First-principles data

With r2SCAN-D4//ωB97X-D3(BJ), we obtain for the gas-phase ligand exchange HfH3(CH3O) + AlH3 → HfH4 + AlH2(CH3O) (remark: not checked against measurements; the saddle lies below the separated products) an activation enthalpy at 298 K (from separated reactants, singlet path) of -58.4 kJ/mol.

Calculations on the gas-phase ligand exchange SiH$_2$I$_2$ + Si(CH$_3$)$_3$[N(CH$_3$)$_2$] ⟶ SiH$_2$IN(CH$_3$)$_2$ + SiI(CH$_3$)$_3$ with PW6B95-D3(BJ)//ωB97X-D3(BJ) (remark: not checked against measurements) yield an activation enthalpy at 298 K (from separated reactants, singlet path) of 80.5 kJ/mol.

Calculations on the reaction of BCl$_3$ with CH$_3$CH$_2$OH to form BCl$_2$OCH$_2$CH$_3$ and HCl in the gas phase with ωB97M-V//ωB97X-D3(BJ) (remark: this method missed its lab check on activation energies) yield an activation enthalpy at 298 K (from separated reactants, singlet path) of 15.7 kJ/mol.

With r2SCAN-D4//ωB97X-D3(BJ), we obtain for the gas-phase protolysis In(CH3)F2 + HF → InF3 + CH4 (remark: the same calculation in ωB97M-V missed its lab check on activation energies) an activation enthalpy at 298 K (from separated reactants, singlet path) of 38.1 kJ/mol.

Calculations on the gas-phase abstraction Ru(cymene)(tmm) + F → Ru(cyclo[C(CH(CH3)2)CHCHC(CH2)CHCH])(tmm) + HF (cymene: p-cymene, tmm: trimethylenemethane) with ωB97M-V//ωB97X-D3(BJ) (remark: this method missed its lab check on activation energies) yield an activation enthalpy at 298 K (from separated reactants, doublet path) of -158.3 kJ/mol.

With PBE0-D3(BJ)//ωB97X-D3(BJ), we obtain for the reaction of Si(CH$_3$)$_2$(OH)$_2$ with H$_2$O to form Si(CH$_3$)(OH)$_3$ and CH$_4$ in the gas phase (remark: the same calculation in ωB97M-V missed its lab check on activation energies) an activation enthalpy at 298 K (from separated reactants, singlet path) of 155.5 kJ/mol.

With CCSD(T)//ωB97X-D3(BJ), we obtain for the gas-phase oxidative addition of CH3CH2I to IrCl3 to form Ir(C2H5)Cl3I (remark: the same calculation in ωB97M-V missed its lab check on activation energies; part of the path wasn't followed, so the barrier may be higher; strong spin-orbit coupling is left out; backside and radical paths weren't searched; its basis overbinds saddles with such heavy atoms, so the barrier is probably too low) an activation enthalpy at 298 K (from separated reactants, singlet path) of -40.4 kJ/mol.

With r2SCAN-D4//ωB97X-D3(BJ), we obtain for the formation of RhH(CH$_2$CHCH$_2$)(CH$_3$O)(CO)$_2$ from Rh(CH$_2$CHCH$_2$)(CO)$_2$ and CH$_3$OH by gas-phase oxidative addition (remark: the same calculation in ωB97M-V missed its lab check on activation energies) an activation enthalpy at 298 K (from separated reactants, singlet path) of 133.4 kJ/mol.

With r2SCAN-D4//ωB97X-D3(BJ), we obtain for the gas-phase reaction IrCl3 + HCOOH → Ir(HCOO)Cl2 + HCl (remark: the same calculation in ωB97M-V missed its lab check on activation energies; strong spin-orbit coupling is left out) an activation enthalpy at 298 K (from separated reactants, triplet path) of -14.6 kJ/mol.

Calculations on the gas-phase silylation reaction Ti(CH$_3$)Cl$_3$ + SiHCl$_3$ → Ti(SiCl$_3$)(CH$_3$)Cl$_2$ + HCl with PW6B95-D3(BJ)//ωB97X-D3(BJ) (remark: not checked against measurements) yield an activation enthalpy at 298 K (from separated reactants, singlet path) of 183.9 kJ/mol.

Calculations on the reaction of TaI$_5$ with H$_2$O$_2$ to form Ta(OOH)I$_4$ and HI in the gas phase with r2SCAN-D4//ωB97X-D3(BJ) (remark: the same calculation in ωB97M-V missed its lab check on activation energies) yield an activation enthalpy at 298 K (from separated reactants, singlet path) of 5.3 kJ/mol.

Calculations on the gas-phase abstraction reaction of Si(OCH$_3$)$_4$ with NH$_2$ to give Si(OCH$_2$)(OCH$_3$)$_3$ and NH$_3$ with PW6B95-D3(BJ)//ωB97X-D3(BJ) (remark: the same calculation in ωB97M-V missed its lab check on activation energies) yield an activation enthalpy at 298 K (from separated reactants, doublet path) of 14.0 kJ/mol.